First-principles data

compound	case	theory	remark	segregation energy of cerium relative to the middle of the film, negative if favourable [eV per Ce]
isolated slab with 6 metal-atom layers built from bulk ferroelectric Pca21 Hf0.5Zr0.5O2 in the (100) orientation	polar axis c, Hf and Zr in alternate planes, 1×2 cell, bare, doped with 1 Ce for Hf per 51 Å² cell, dopants in the outermost cation layer at the face with the lower vacuum level before doping	LDA on r2SCAN+rVV10 geometries	the same calculation in r2SCAN+rVV10 missed its lab check; the doped film is only metastable; includes a lasting rearrangement of the host	-0.981